MoSi2 (space group I4/mmm), S bound to the Mo vacancy by RPBE on rescaled r2SCAN geometries (remark: not checked against measurements) → base-10 logarithm of the number of vacancies per host atom needed to bind half of the sulfur atoms at 100 °C -62.1, base-10 logarithm of the number of vacancies per host atom needed to bind half of the sulfur atoms at 400 °C -34.6, base-10 logarithm of the number of vacancies per host atom needed to bind half of the sulfur atoms at 800 °C -21.9
MoN (space group Pnma), S bound to the N vacancy by PBEsol on rescaled r2SCAN geometries (remark: not checked against measurements; the small cell strains the interstitial, raising its energy) → base-10 logarithm of the number of vacancies per host atom needed to bind half of the sulfur atoms at 100 °C -55.6, base-10 logarithm of the number of vacancies per host atom needed to bind half of the sulfur atoms at 400 °C -30.8, base-10 logarithm of the number of vacancies per host atom needed to bind half of the sulfur atoms at 800 °C -19.3